A Zn atom (bonded to 4 O; 3.75 Å from the defect) at an O vacancy (charge +2; the missing O was bonded to 2 In and 1 Ga; nearest metals In at 2.5 Å, In at 2.6 Å, Ga at 2.6 Å, Ga at 3.2 Å and Zn at 3.2 Å) in amorphous InGaZnO4 (cooled at 3 K/ps) was studied in r²SCAN (remark: such values missed their lab check; a learned potential made the glass), where its ⁶⁷Zn quadrupole coupling constant (C_Q) equals 18.3 MHz and its electric field gradient asymmetry parameter equals 0.68. the first intermediate in the aqueous cleavage of the Si-O bond of SiF3-OSiH3 (a cluster model of SiO2) by water (helped by HF) (3 further explicit waters, etchant at 1 mol/L, associative path; at this point: adduct) was studied in B3LYP-D4/C-PCM, where its interatomic distance r(Si-O) for the bond to the departing group equals 1.661 Å. Within r²SCAN on r²SCAN+rVV10 geometries, the adsorbed product of the step O-H* + MoOCl4 → O-MoOCl3* + HCl on hydroxylated m-HfO2(-111) with terminal and bridging OH coverages of 2.3 and 2.3 nm⁻² (coverage 0.76 per nm²) (remark: the product may have lower forms) is found to have a ΔVL on adsorption with respect to the adsorbate-free substrate of 0.67 eV. Pb_Si in diamond cubic Si (Fd-3m, cubic) (neutral, 1e20 defects/cm³, 300 K, relaxation-time approximation) was studied in r²SCAN + T-matrix and Boltzmann transport (remark: this method missed its lab check), where its phonon frequency at 50% cumulative lattice thermal conductivity equals 3.9 THz and its phonon MFP at 50% thermal conductivity accumulation equals 77 nm.